a test of r2SCAN's magnetic order (no splitting calculated) run on orthorhombic CuGeO3 [Pmma] finished: average altermagnetic splitting ⟨ΔE⟩ from HSE06 = 0.000 eV
DFT (r2SCAN) run on ZnLiNaO2 [P3m1, #156] finished: ΔE_f = -1.72 eV per atom
DFT (r2SCAN) run on OsLa2Ca3 [P4/mmm, #123] finished: D_calc = 4.56 g cm⁻³, atomisation energy per atom = 3.70 eV per atom, density of states at the Fermi level = 0.95 per eV per atom
DFT (PBE) run on ordered Cs0.5Rb0.5 [Fm-3m, #225] finished: volume per atom = 113.9 Å³ per atom
r2SCAN+rVV10 run on TaCuNa2Te4 [I222, #23] finished: ΔE_f = -0.51 eV per atom
DFT (PBE) run on CsCuCl2 [I-42d] finished: net magnetization = 0.00 μ_B/atom
DFT (r2SCAN) run on MnCs5O4 [P-1, #2] finished: D_calc = 4.85 g cm⁻³, energy above the convex hull of competing phases = 66 meV per atom, atomisation energy per atom = 3.24 eV per atom
DFT (r2SCAN) run on diopside (calcium magnesium metasilicate) finished: ΔE_f = -3.19 eV per atom [lab value: formation enthalpy = -3206.2 kJ/mol (diopside, 298 K)]
DFT (r2SCAN) run on CuMnTeI [I212121] finished: D_calc = 5.22 g cm⁻³, atomisation energy per atom = 3.03 eV per atom
DFT (r2SCAN) run on KNaO [P-1] finished: volume per atom = 18.2 Å³ per atom
DFT (r2SCAN) run on Zn4Na2O5 [C2/m, #12] finished: D_calc = 4.85 g cm⁻³, energy above the convex hull of competing phases = 0 meV per atom, atomisation energy per atom = 3.63 eV per atom
DFT (r2SCAN) run on beryllium molybdate [P63mc, #186] finished: D_calc = 2.38 g cm⁻³, energy above the convex hull of competing phases = 11 meV per atom, atomisation energy per atom = 5.83 eV per atom
hybrid DFT (HSE06) run on rubidium germanium bromide [P212121, #19] finished: calculated E_gap = 3.71 eV [lab value: RbGeBr3 (perovskite): band gap = 2.74 eV]
DFT (r2SCAN) run on niobium triiodide [P63/mcm, #193] (remark: the magnetic order is undecided) finished: maximum on-site magnetic moment = 1.17 Bohr magnetons, volume magnetization μ_0M = 0.00 T
DFT (r2SCAN) run on K3NbO6 [P-42m, #111] finished: calculated E_gap = 3.25 eV
DFT (r2SCAN) run on Zn2EuSi2 [I4/mmm, #139] finished: maximum on-site magnetic moment = 6.81 Bohr magnetons, volume magnetization μ_0M = 0.89 T, magnitude of the spin polarization at the Fermi level = 40 %, E(lowest non-FM order) − E(FM) = 13 meV per magnetic atom
r2SCAN+U run on manganese tetrafluoride [I41md, #109] finished: ΔE_f = -2.43 eV per atom [lab value: MnF4 (phase not stated): formation enthalpy = -1108 kJ/mol (298 K)]
r2SCAN+rVV10 run on Be3CuNa2P3 [P63mc, #186] finished: ΔE_f = -0.43 eV per atom
r2SCAN+rVV10 run on Ag4BaTeSe2 [R-3m, #166] finished: bulk modulus K = 54 GPa
hybrid DFT (HSE06) run on TaTlN2 [R-3m, #166] finished: calculated smallest direct band-gap energy E_g,dir = 0.57 eV
DFT (r2SCAN) run on Fe2SbO6 [P-421m, #113] finished: ΔE_f = -1.51 eV per atom
DFT (r2SCAN) run on ReOs6 [Pnma] finished: modulus of rigidity = 275 GPa, tensile modulus = 679 GPa
DFT (PBE) run on ordered MnCo2Ge0.5Si0.5 [P4/mmm, #123] finished: maximum on-site magnetic moment = 3.02 Bohr magnetons, volume magnetization μ_0M = 1.27 T, magnitude of the spin polarization at the Fermi level = 100 %, E(lowest non-FM order) − E(FM) = 89 meV per magnetic atom
r2SCAN+rVV10 run on titanium(III) oxychloride [Pmmn, #59] finished: D_calc = 3.26 g cm⁻³, energy above the convex hull of competing phases = 4 meV per atom, atomisation energy per atom = 5.70 eV per atom [lab value: density = 3.14 g/cm³ (298 K)]
r2SCAN+U run on Fe2BiLaO6 [Imm2, #44] finished: volume per atom = 12.2 Å³ per atom
r2SCAN+U run on V8O9 [P-1, #2] finished: maximum on-site magnetic moment = 2.12 Bohr magnetons, volume magnetization μ_0M = 0.00 T, E(lowest non-FM order) − E(FM) = -237.1 meV per magnetic atom
DFT (r2SCAN) run on zinc rhodium oxide spinel finished: ΔE_f = -1.15 eV per atom
DFT (PBEsol) run on CoFe3Y2 [P63/mmc, #194] finished: maximum on-site magnetic moment = 1.94 Bohr magnetons, volume magnetization μ_0M = 0.75 T, magnitude of the spin polarization at the Fermi level = 9 %, E(lowest non-FM order) − E(FM) = 21 meV per magnetic atom
r2SCAN+U run on TiVO4 [Cmmm] (remark: the magnetic order is undecided) finished: net magnetization = 0.17 μ_B/atom
r2SCAN+U run on PdNiRb2F6 [P4/mmm, #123] finished: D_calc = 5.07 g cm⁻³, energy above the convex hull of competing phases = 11 meV per atom
DFT (PBE) run on Be2Li10O7 [P-1, #2] finished: ΔE_f = -1.98 eV per atom
DFT (r2SCAN) run on PaLuAs2 [P4/nmm, #129] finished: volume per atom = 23.5 Å³ per atom